First-principles data

r²SCAN run on La2NTe (001) (P4/nmm), 9.3 Å film finished: surface energy = 0.36 J/m2
r²SCAN run on GaAlGe (F-43m), (110) surface, 4.4 Å film finished: surface energy = 0.75 J/m2
MACE-MPA-0 (machine-learned potential) run on GaIn4P4As (010) (Imm2), 6.2 Å film finished: surface energy = 0.57 J/m2
SCAN+rVV10 run on Mg6IrPd2 (P-3m1), (0001) surface, 8.5 Å film finished: surface energy = 1.19 J/m2
HISS+SOC run on La2CaP (11-20) (R-3m), 8.0 Å film (remark: doubtful: it includes the strain energy of another functional's geometry) finished: surface energy = 0.80 J/m2
r²SCAN run on NiTeS2 (11-20) (R-3m), 5.1 Å film finished: surface energy = 0.41 J/m2
r²SCAN run on NbTaSe8 (100) (P422), 17.6 Å film finished: surface energy = 0.08 J/m2
BEEF-vdW run on Cs4RuO4 (I4/m), (001) surface, 8.8 Å film (remark: not the ground state; doubtful: it includes the strain energy of another functional's geometry) finished: surface energy = 0.26 J/m2